{"compound": "2H-AlN", "system": "germanium–lithium complex (Ge_Al–Li_Al), charge 0, spin 1/2, about Cs symmetry, nucleus: Li with 4 N at 1.94 to 2.33 Å, part of the defect, 2.33 Å from the atom with the most spin", "method": "DD-PBE0 on HSE06 geometries", "a_iso(⁷Li) [MHz]": -6.96, "axial component b of the ⁷Li hyperfine tensor (A∥ = A_iso + 2b) [MHz]": 2.84, "CQ(⁷Li) [MHz]": -0.40, "∫(ρ↑ − ρ↓) dV over the atom's Voronoi cell [electrons]": 0.024}